Calculated properties

vdW-DF run on monoclinic GeN4SiSn [#11], neutral Si antisite on the Ge site, supercell size: 28 atoms, reference: pure elements (remark: doubtful: it includes the strain energy of another functional's geometry) finished: formation enthalpy = -3.11 eV
GGA-PBEsol run on trigonal CdPbSeTe [#156], (11-20)-oriented surface, slab thickness = 4.6 Å finished: mean nearest-neighbor separation = 2.685 Å, slab thickness between the outermost nuclei = 2.780 Å, min. internuclear distance = 2.606 Å
DFT-LDA run on tetragonal ordered Sc0.5In0.5N [#123] finished: heat of formation = -1.10 eV/atom
PBE+SOC run on nickel germanide (NiGe), film with its surfaces parallel to the (100) planes, ca. 8 Å thick, outermost germanium exchanged for aluminum finished: workfunction = 3.96 eV
WC run on cubic TiV2W [#225], (110)-oriented surface, slab thickness = 4.3 Å (remark: doubtful: it includes the strain energy of another functional's geometry) finished: E_surf = 2.56 J m-2
GGA-PBEsol run on hexagonal AgMg3 [#194], (0001)-oriented surface, slab thickness = 9.7 Å finished: workfunction = 4.05 eV
HSE06@PBE run on monoclinic BaCClNS [#11], C-site As, doped with 25% arsenic finished: calculated gap between the highest occupied and lowest unoccupied levels = 1.690 eV, total spin moment per cell = 1 μB, maximum spin magnetic moment on a single atom = 0.196 μB
GGA-PBEsol run on orthorhombic ordered Ta0.5Nb0.5WMo [#38], (010)-oriented surface, slab thickness = 6.8 Å finished: workfunction = 4.82 eV
WC run on fluorite-type PtSn2 [Fm-3m], (111) surface, 7.4 Å film finished: workfunction = 4.17 eV
MACE-MPA-0+D3(BJ) (machine-learned potential) run on ThGeO4 [I41/a], (001) surface, 14.3 Å film finished: E_surf = 1.12 J m-2
SevenNet-0+D3(BJ) (machine-learned potential) run on tetragonal CGe2O2 [#119], ultrathin sheet, 2-layer-thick film finished: cleaving energy = 0.50 J m-2
GGA-PBEsol run on orthorhombic IrPtSi2 [#31], (100)-oriented surface, slab thickness = 5.3 Å finished: calculated bandgap energy = 0.00 eV
GGA-PBEsol run on CoAl [C2/m], (001) surface, 3.9 Å film finished: workfunction = 4.35 eV
GGA-PBE run on InBP2 [R3m], (11-20) surface, 5.5 Å film finished: E_surf = 0.08 J m-2
GGA-PBEsol run on Co2GeSi [P21], (001) surface, 9.0 Å film finished: workfunction = 4.60 eV
GGA-PBEsol run on tetragonal magnesium tantalate (MgTa2O6) [#136], (001)-oriented surface, slab thickness = 13.8 Å finished: E_surf = 2.27 J m-2